Calculated properties

Ti3ZrN4 (space group I4/mmm), C-for-N substitution (next to 4 Ti and 2 Zr), substituted fraction x = 1/16 / DFT-PBEsol / density of states within about 0.4 eV of the Fermi energy: 0.403 states/eV per atom